Computed values

compound	symmetry	system	functional	remark	electron effective mass [m0]
monoclinic CdMnSe<sub>2</sub>	Cm, no. 8	ε<sub>biax</sub> = +1.6% in the (010) plane	LAK	-	0.22
orthorhombic germanium difluoride	Pnma, no. 62	uniaxial [010] strain of +3%	DFT (LDA)	-	1.03
trigonal W<sub>2</sub>Mo<sub>2</sub>S<sub>7</sub>Se	P3m1, no. 156	-	DFT (PBEsol)	doubtful	0.64
Cd3TeO6	P21/c	+3% biaxial strain in the (010) plane, other dimensions held	DFT (PBEsol)	-	0.15